First-principles data

optB88-vdW run on β-AlNi, same cell size and shape as AlCu finished: density of states within about 0.2 eV of the Fermi level = 0.459 states/eV per atom, mean Fermi velocity = 7.038 10⁵ m/s, largest spin moment on one atom = 0.000 μB
PBE run on BRu2Sb (space group P21) finished: density of states within about 0.2 eV of the Fermi level = 0.704 states/eV per atom
PBE run on ScCu2 (space group I4/mmm) finished: density of states within about 0.2 eV of the Fermi level = 0.396 states/eV per atom, mean Fermi velocity = 4.964 10⁵ m/s
PBEsol run on fcc Au, -0.8% axial strain in the [001] direction finished: density of states within about 0.2 eV of the Fermi level = 0.284 states/eV per atom, mean Fermi velocity = 13.36 10⁵ m/s, energy relative to the unstrained cell = 0.096 meV/atom, uniaxial stress, positive in tension = -0.231 GPa
PBEsol run on Co3Fe5NiPt (space group Amm2), +2% biaxial strain parallel to (001), zero out-of-plane strain finished: density of states within about 0.2 eV of the Fermi level = 1.012 states/eV per atom, spin polarisation near the Fermi level = -53.49 %, largest spin moment on one atom = 2.755 μB, energy relative to the unstrained cell = 10.68 meV/atom, mean in-plane stress, positive in tension = 7.513 GPa
optB88-vdW run on AuBiH4 (space group Cmmm), at 4.5 gigapascals (remark: doubtful: the k-mesh, or the interpolation on it, may be too coarse) finished: density of states within about 0.2 eV of the Fermi level = 0.210 states/eV per atom
PBEsol run on B11 AgTi, -0.75% axial strain in the [100] direction finished: density of states within about 0.2 eV of the Fermi level = 0.488 states/eV per atom, mean Fermi velocity = 3.755 10⁵ m/s, energy relative to the unstrained cell = 0.596 meV/atom, uniaxial stress, positive in tension = -1.192 GPa
PBE run on IrCu5 (space group R-3m), at 6 GPa finished: density of states within about 0.2 eV of the Fermi level = 0.573 states/eV per atom
PBE run on CuGaAl (space group Fmmm) finished: density of states within about 0.2 eV of the Fermi level = 0.353 states/eV per atom
LDA run on AlGeTi3 (space group Pm-3m) finished: density of states within about 0.2 eV of the Fermi level = 0.975 states/eV per atom
r²SCAN+rVV10 run on Ac4Ge2HgLi (space group R-3m) finished: density of states within about 0.2 eV of the Fermi level = 0.852 states/eV per atom
r2SCAN run on CrN2V2W (space group P4mm), same cell size and shape as Nb2WCrN2 (remark: doubtful) finished: density of states within about 0.2 eV of the Fermi level = 0.616 states/eV per atom